DFT results

Crystal & Case & Method & Remark & Core-level Ir 4f7/2 binding energy (from the Fermi level, calibrated to one measured line) [eV] & Core-level Ir 4f7/2 binding-energy shift (relative to the substrate's own line) [eV] & Initial-state part of the Ir 4f7/2 shift (relative to the substrate's own line) [eV] & Final-state (screening) part of the Ir 4f7/2 shift (relative to the substrate's own line) [eV] \\
\hline
Ir(111)-(2×2) with 0.25 ML of O in fcc sites & surface Ir atom (bonded to 9 Ir, and to O of the adsorbate; 1.2 Å below the adsorbate-free surface's top heavy atom) beside intact adsorbed MoO2Cl2, surface coverage 0.98 nm⁻² & r2SCAN ΔSCF on r2SCAN+rVV10 geometries & its lab check passed, but had no case like this; a bond of the surface opens & 60.93 & 0.12 & 0.06 & 0.06 \\